Simulation summary

We ran vdW-DF-cx on Sr$_9$LaPd$_4$In$_2$ (P1) (middle pair) (remark: doubtful: it includes the strain energy of another functional's geometry) and found that its energy of the pair relative to the two isolated defects is 0.034 eV.

When Y$_3$PbGeSi$_2$ (P$\bar{1}$) is calculated with GGA-PBEsol, the formation enthalpy is -0.70 eV atom⁻¹.

We ran DFT-LDA on a (110)-oriented SnSeTe surface (Pnma) (7.8 Å film) (remark: doubtful: it includes the strain energy of another functional's geometry) and found that its γ$_{surf}$ is 0.37 J/m2.

When a (10$\bar{1}$0)-oriented PdNiGe surface (P$\bar{6}$2m) (16.1 Å film) is calculated with r²SCAN, the vacuum work function is 4.64 eV.

We ran GGA-PBEsol on Sc$_2$TiRh$_3$ (P4/mmm) and found that its bulk modulus B is 164 GPa.

We ran OFR2 on a (010)-oriented IrGaAl$_4$ surface (I4$_1$/amd) (8.4 Å film) (remark: doubtful: it includes the strain energy of another functional's geometry) and found that its γ$_{surf}$ is 1.42 J/m2.

When a (100)-oriented RaMnSbF surface (P4/nmm) (6.7 Å film) is calculated with r²SCAN (remark: not the ground state), the calculated bandgap energy is 0.00 eV.

When the (001) surface of cobalt(II) tellurite (CoTeO$_3$) (Pnma) (7.9 Å film) is calculated with r²SCAN (remark: not the ground state), the electron affinity is 3.93 eV.